## CoH(PF3)4 adsorbate on the CoSi(100) slab with mixed Co–Si termination and a pre-existing adlayer of 2.6 PF3 units per nm², 1.56 nm² surface supercell
rev-vdW-DF2 results
total net Bader charge summed over the adsorbate atoms: -0.12 e
Δφ on adsorption: -0.29 eV
top harmonic vibrational frequency of the adsorbed species: 1834 cm-1

## cyclo[C(CH2CH3)CH2CH2CHCH](ads) on NiAl(100), Al-terminated
rev-vdW-DF2 results
total net Bader charge summed over the adsorbate atoms: -2.09 e
adsorbate-induced work function change, one adsorbate per 1.0 nm²: -0.23 eV
top harmonic vibrational frequency of the adsorbed species: 3001 cm-1

## CC(O)CC(CF3)O on Al/Cu-terminated θ-CuAl2(101)
rev-vdW-DF2 results
total net Bader charge summed over the adsorbate atoms: -3.77 e
adsorbate-induced work function change, one adsorbate per 1.88 nm²: 0.30 eV
top harmonic vibrational frequency of the adsorbed species: 1467 cm-1

## SiH3Cl adsorbed on the Br-precovered (6.5 nm⁻²), Si-terminated (112) surface of tetragonal MoSi2, 1.24 nm² surface supercell
rev-vdW-DF2 results
remark: the surface itself rearranges; the layer has a lower arrangement that the search missed
total net Bader charge summed over the adsorbate atoms: -0.02 e
Δφ on adsorption: 0.12 eV
top harmonic vibrational frequency of the adsorbed species: 2208 cm-1

## SiH3CH3 adsorbed on the Si-terminated (011) surface of MnP-type RhSi (axes b < a < c) with 20.2 Rh per nm² adsorbed beforehand, 1.58 nm² surface supercell
rev-vdW-DF2 results
remark: it may split as it lands
total net Bader charge summed over the adsorbate atoms: 0.37 e
Δφ on adsorption: -0.50 eV
top harmonic vibrational frequency of the adsorbed species: 3025 cm-1

## SiH4/iPr-dad-covered CoSi2(111) (Si-terminated, 0.7 iPr-dad/nm²), 1.49 nm² cell, iPr-dad: 1,4-diisopropyl-1,4-diazabutadiene
rev-vdW-DF2 results
total net Bader charge summed over the adsorbate atoms: -0.03 e
Δφ on adsorption: 0.05 eV
top harmonic vibrational frequency of the adsorbed species: 2171 cm-1

## MoCl4 adsorbed on the Mo(110) surface precovered with 14.3 × 10^14 Al atoms/cm², 1.12 nm² surface supercell
rev-vdW-DF2 results
remark: it may split as it lands
total net Bader charge summed over the adsorbate atoms: -3.04 e
Δφ on adsorption: 0.28 eV
top harmonic vibrational frequency of the adsorbed species: 313 cm-1

## CHOH on Rh(211) in the presence of preadsorbed EtCp (1.7 ligands/nm²), 1.78 nm² surface supercell
rev-vdW-DF2 results
total net Bader charge summed over the adsorbate atoms: -0.15 e
Δφ on adsorption: 0.05 eV
top harmonic vibrational frequency of the adsorbed species: 3184 cm-1

## OH adsorbed on hydroxylated α-Al2O3(1-102), with 4.1 terminal OH and 4.1 bridging OH per nm², undissociated, 0.82 molecules/nm²
r2SCAN+rVV10 results
remark: a bond of the surface opens
q_ads (Bader, net): -0.78 e
vacuum energy level shift on adsorption: 0.15 eV
absolute value of the Hirshfeld magnetic moment on the adsorbate: 0.02 Bohr magnetons

## SiH3SiHSiH3/Si-terminated NbSi2(10-12) with an Cl precoverage of 9.1 nm⁻², 1.53 nm² surface supercell
rev-vdW-DF2 results
remark: the surface itself rearranges; the layer rearranges into a higher form than its reference, and a lower one may exist; the layer has a lower arrangement that the search missed; the search may have missed a lower arrangement of the layer; may include a further rebuilding of the surface
total net Bader charge summed over the adsorbate atoms: 0.31 e
Δφ on adsorption: -0.07 eV
top harmonic vibrational frequency of the adsorbed species: 2197 cm-1

## CO adsorbed on α-cristobalite SiO2(101) with 4.9 NH2 per nm², undissociated, 0.61 molecules/nm²
r2SCAN+rVV10 results
remark: the surface is metastable, as it has a lower form; at best metastable, as a reacted form is lower in r2SCAN+rVV10
q_ads (Bader, net): -0.01 e
vacuum energy level shift on adsorption: 0.02 eV

## trifluoroacetylacetone (enol) adsorbed on bare C54-TiSi2(001), undissociated, 0.64 molecules/nm²
r2SCAN+rVV10 results
remark: the thin slab distorts; the surface is metastable, as it has a lower form
q_ads (Bader, net): -1.40 e
ΔΦ: -0.30 eV